DFT results

crystal & space group & system & theory & remark & electron band mass [mₑ] \\
\hline
Sb₆MoO₁₂ & R-3, #148 & - & r2SCAN & doubtful & 1.37 \\
Ca2OF2 & P-3m1 & - & LDA & - & 0.98 \\
NaKSe & P4/nmm, #129 & - & PBEsol & - & 0.24 \\
NaF₂H & R-3m, #166 & - & PBEsol & - & 0.62 \\
O3-NaCoO2 & R-3m & - & PBEsol & - & 1.06 \\
C₂H₈CdI₂N₄O₂ & P2₁/c, #14 & - & rVV10 & - & 0.64 \\
C₇H₅IO₂ & P2₁, #4 & - & rVV10 & - & 4.21 \\
cesium lead trifluoride & R3c, #161 & - & LAK & - & 0.90 \\
Ga5P2AsSb2 & I-4m2 & -3% biaxial strain in the (001) plane, other dimensions held & PBEsol & - & 0.09 \\
Al₂YLa₃O₉ & P3m1, #156 & - & r2SCAN & - & 0.61 \\
ZnHfO3 & R3c & - & r2SCAN & - & 0.41 \\
gamma-magnesium hydride & - & +1.6% uniaxial strain along [010], other dimensions held & HSE06 & - & 0.51 \\
ZnCdMg₂O₄ & P3m1, #156 & +2.4% biaxial strain in the (0001) plane & PBEsol & - & 0.23 \\
Al₂In₂Li₄Se₃S₅ & P1, #1 & +1% biaxial strain in the (100) plane, other dimensions held & r2SCAN & - & 0.36 \\
PbFBr & Cmcm & - & r2SCAN+rVV10 & doubtful & 0.35 \\
Lu₂CCl₂ & R-3m, #166 & - & r2SCAN & - & 0.49 \\
sodium niobium oxide & P4mm, #99 & - & PBEsol & doubtful & 0.41 \\
ZnLiCsTe₂ & I-4m2, #119 & - & LDA & - & 0.17 \\
BaPb2Te3 & P-3m1 & - & PBEsol & - & 0.21 \\
BiCa₄Te₂Br & P2, #3 & - & r2SCAN & doubtful & 0.37 \\
Cs2Na3Br5 & C2/m & on the lattice of Rb2Na3Br5 & PBEsol & - & 0.33 \\
C₁₀H₈Br₂Cl₂As₂Pt & P-1, #2 & - & rVV10 & - & 0.78 \\
BiCs₆SbSe₆ & R3m, #160 & - & PBEsol & - & 0.54 \\
C2N2Te4 & P21/c & - & HSE06+D3(BJ) & - & 0.91 \\